Simulation summary

MnNiGaGe2 (manganese nickel gallium germanide) (P4/nmm, tetragonal) / r2SCAN / net magnetization 0.0 μ_B/atom
Rb2TiSe3 (Cmcm) / r2SCAN+rVV10 / net magnetization 0.0 μ_B/atom
Mg2PtGa (Fm-3m) / r2SCAN / net magnetization 0.0 μ_B/atom
AsTeI (Pnma) / r2SCAN+rVV10 / net magnetization 0.0 μ_B/atom